Computed values

| Compound | Space group | Case | Functional | Remark | Result |
|---|---|---|---|---|---|
| Ga3AlP3Sb | P3m1 | Ni substituting for Ga (site 2 of 6), 1 in 18 | LDA | doubtful: it includes the strain energy of another functional's geometry | ΔE_sub 0.27 eV |
| Bi1 Mg8 | I4/mmm | neutral vacancy on the Mg sublattice (next to 2 Bi and 10 Mg), 72-atom cell, Mg-rich | HSE06 | doubtful: it includes the strain energy of another functional's geometry | formation enthalpy 0.54 eV |
| Co2 Ga1 Zr2 | C2/m | - | PBEsol | doubtful: it relaxed to a cell whose proportions differ from the given one's by over 8% | cell volume per atom 15.4 Å^3/atom |
| Cd6 Mg1 S8 Zn1 | Pm | - | PET-OMat-S (machine-learned potential) | - | cell volume per atom 25.0 Å^3/atom |
| Cd3 Hg1 S3 Se1 | Cm | - | vdW-DF2 | - | theoretical band gap 0.28 eV |
| LaPdSn | P-62m | (10-10) surface, 19.7 Å film | r2SCAN | - | density of electronic states g(E) within roughly 0.2 eV on either side of the Fermi level 0.426 states/eV per atom |
| Pt2 Rh1 Ti3 | P4/mmm | - | HISS | - | density of electronic states g(E) within roughly 0.2 eV on either side of the Fermi level 0.633 states/eV per atom |
| Al3 As4 Ga3 P2 | Pm | Ga-site Cd (site 1 of 3), 8.33% Cd | r2SCAN | - | a 5.623 Å; unit-cell edge length b 3.969 Å; unit-cell edge length c 11.91 Å; avg. dopant–NN distance (4 neighbors) 2.559 Å; lattice volume change on a per-atom basis 0.843 % |
| C1 Hf3 Si1(110) slab | Cmcm | 6.5 Å film | BEEF-vdW | - | electron work function 3.67 eV |
| Cl5 F1 Lu1 Y1 | I4mm | - | PBEsol | doubtful | harmonic mean of the directional hole effective masses 1.342 mₑ |
| Bi5 Ge1 Pt3 | - | slab cut parallel to the (10-10) plane, about 11 Å thick (on the ordered crystal's own axes), with Sb for the outermost Bi | HSE06 | doubtful: this k-mesh is coarse for a metal | electron work function 4.66 eV |
| ScHfPd6 | P4/mmm | - | HSE06 | - | theoretical band gap 0.00 eV |
| As5 Ga3 In3 P1 | Pm | In-site Zn (next to 2 As and 2 P), 1 in 6 | PBEsol | - | ΔE_sub 0.42 eV |
| Au4 Mn1 Y1 | - | slab cut parallel to the (110) plane, about 8 Å thick, with Ag for the outermost Au | PBEsol | - | electron work function 4.09 eV |
| Cr4 Se8 Sn1 | F-43m | neutral vacancy on the Cr sublattice, 26-atom cell, from the pure elements | r2SCAN | - | formation enthalpy 3.41 eV |
| Ga1 Mn1 | R-3m | - | HSE06 | - | density of electronic states g(E) within roughly 0.4 eV on either side of the Fermi level 0.402 states/eV per atom; degree of spin polarisation around E_F -54.50 %; maximum atom-resolved spin moment 3.766 μ_B |